[HSEsol] (101)-oriented Ba3Ti2O6 surface [I4/mmm], 11.7 Å thick: computed Eg = 0.00 eV
[DFT (LDA)] (11-20)-oriented CrIr surface [P-6m2], 6.6 Å thick: average DOS within approximately ±0.2 eV of the Fermi level = 1.139 states/eV per atom
[HISS] MgCdZn2Te4 [P3m1], (11-20) surface, 11.0 Å film: computed Eg = 3.03 eV
[DFT (r2SCAN)] (0001)-oriented PtPd3Bi8 surface [R-3], 11.7 Å thick: surface energy σ = 0.78 J/m²
[HSE12s] (001)-oriented V4W5 surface [C2/m], 19.5 Å thick: computed Eg = 0.00 eV
[HSE06+D3] Bi3SbS2Se2Te2 [Pm]: mean shortest distance from Sb to any other atom = 2.672 Å, mean shortest distance from Bi to any other atom = 2.720 Å
[HSE12s] (100)-oriented La4Sn2O surface [I4/mmm], 9.6 Å thick: workfunction = 2.79 eV
[AM05] Cs2RuCl4Br2 [I4/mmm]: net spin moment = 0.22 Bohr magnetons per atom